{"compound": "2H-AlN", "system": "substitutional Y on the Al site paired with a missing N atom (Y_Al–v_N), charge +2, spin 1/2, about Cs symmetry, nucleus: Al with 3 N at 1.82 to 1.85 Å, with the most spin, mean of 2 alike", "method": "HSE", "remark": "the isotropic part lacks core polarization", "isotropic ²⁷Al hyperfine coupling a [MHz]": 63.7, "axial ²⁷Al hyperfine coupling b (A∥ = a + 2b) [MHz]": 14.5}
{"compound": "alpha-Al2O3", "space_group": "R-3c", "system": "substitutional Ca on the Al site paired with substitutional Ge on the Al site (Ca_Al–Ge_Al), charge -1, spin 1/2, about C3 symmetry, nucleus: Al with 6 O at 1.85 to 2.00 Å, 3.54 Å from the atom with the most spin, mean of 3 alike", "method": "r2SCAN on HSE06 geometries", "remark": "this charge is never the stable one; the isotropic part lacks core polarization", "isotropic ²⁷Al hyperfine coupling a [MHz]": 3.82, "axial ²⁷Al hyperfine coupling b (A∥ = a + 2b) [MHz]": 0.69}